| Compound | Symmetry | System | Functional | Remark | Result |
|---|---|---|---|---|---|
| aluminium nitride | - | pair made of O on the N site and Zr on the Al site (O_N–Zr_Al) | HSE06 | shallow levels aren't counted | highest stable charge 2 e; lowest stable charge -2 e |
| gallium monoarsenide | - | pair made of N on the As site and a Ga vacancy (N_As–V_Ga) | HSE06 | shallow levels aren't counted | highest stable charge -1 e; lowest stable charge -3 e |
| alpha-quartz SiO2 | P3221 | As on Si's site next to F on O's site | HSE06 | shallow levels aren't counted | highest stable charge 2 e; lowest stable charge -2 e |
| theta-aluminum(III) oxide | - | pair made of Mg on the Al site and an Al vacancy (Mg_Al–V_Al) | HSE06 | Mg_Al–v_Al(+2) can rearrange into a lower defect; the host may rearrange around Mg_Al–v_Al(+2); Mg_Al–v_Al can rearrange into a lower defect; shallow levels aren't counted | highest stable charge 2 e |
| elemental silicon | - | pair made of a substitutional C atom and a C interstitial (C_Si–C_i) | HSE06 | shallow levels aren't counted | highest stable charge 0 e; lowest stable charge -1 e |
| monoclinic hafnium zirconate | Pc | pair made of W on the Hf site and a H interstitial (W_Hf–H_i), chemically ordered alloy | HSE06 | shallow levels aren't counted | highest stable charge 3 e |
| C | Fd-3m | S on C's site | HSE06 | shallow levels aren't counted | highest stable charge 2 e; lowest stable charge -1 e |
| c-boron nitride | - | pair made of C on the N site and C on the N site (C_N–C_N) | HSE06 | shallow levels aren't counted | highest stable charge 1 e; lowest stable charge -2 e |
| 4H-SiC | P63mc | As on Si's site next to interstitial F | HSE06 | shallow levels aren't counted | highest stable charge 2 e; lowest stable charge 0 e |
| ferroelectric orthorhombic hafnium(IV) oxide | - | Mg on the Hf site (Mg_Hf) | HSE06 | the host may rearrange around Mg_Hf(+1); shallow levels aren't counted | highest stable charge 1 e |
| alpha-quartz germanium(IV) oxide | - | N on the O site (N_O) | HSE06 | the host may rearrange around N_O(+2); shallow levels aren't counted | highest stable charge 2 e |
| zircon-type hafnium(IV) silicate | - | pair made of P on the Si site and Ti on the Hf site (P_Si–Ti_Hf) | HSE06 | shallow levels aren't counted | highest stable charge 1 e |
| gallium mononitride | - | pair made of Sc on the Ga site and the N self-interstitial (Sc_Ga–N_i) | HSE06 | shallow levels aren't counted | highest stable charge 2 e; lowest stable charge -1 e |
| β-gallium sesquioxide | - | pair made of Fe on the Ga site and Zr on the Ga site (Fe_Ga–Zr_Ga) | HSE06 | shallow levels aren't counted | highest stable charge 1 e; lowest stable charge 0 e |
| fluorite calcium difluoride | - | pair made of La on the Ca site and the F self-interstitial (La_Ca–F_i) | HSE06 | shallow levels aren't counted | highest stable charge 1 e |
| cubic scandium sesquioxide | - | pair made of N on the O site and a H interstitial (N_O–H_i) | HSE06 | N_O–H_i(+5) may not be converged; shallow levels aren't counted | highest stable charge 5 e |